Calculated properties

crystal  symmetry  system  functional  remark  result
Co7Ni  Pmm2  -0.75% biaxial strain in the (001) plane  PET-OMat-S (machine-learned potential)  -  atomic volume 10.7 Å3/atom
HfS2Se2Sn  Pm  -  HSEsol  doubtful: the gap is so narrow that the bands may be crossed or inverted  calculated E_g (direct) 1.046 eV
BeCTeZr  R3m  -  LDA  -  density of states N(E) averaged over approximately E_F ± 0.2 eV 0.707 states/eV per atom; ⟨v_F⟩ 3.713 10⁵ m/s
ordered Si3.5Ge0.5C3  R3m  under an applied pressure of 4 GPa  rev-vdW-DF2  -  lattice constant a 3.047 Å; unit-cell parameter c 60.45 Å; calculated density 3.498 g/cm3; mean distance to the closest neighbouring atom 1.916 Å; shortest bond length from Si to its first coordination sphere 1.867 Å; longest Si bond length in the first coordination shell 1.901 Å
C3Ge2PbSi4  R3m  -  r2SCAN+rVV10  doubtful: it includes the strain energy of another functional's geometry  formation enthalpy 0.12 eV atom⁻¹
CsCl-type RuSi  Pm-3m  -2% biaxial strain in the (001) plane  GGA-PBE  doubtful  density of states N(E) averaged over approximately E_F ± 0.2 eV 0.115 states/eV per atom
MnSeO4  Cmcm  no spin  WC  doubtful: it includes the strain energy of another functional's geometry  energy difference ΔE with respect to the ferromagnetically initialised state -492.8 meV per Mn atom
NbTi  R-3m  -  PET-OMat-S (machine-learned potential)  -  formation enthalpy 0.16 eV atom⁻¹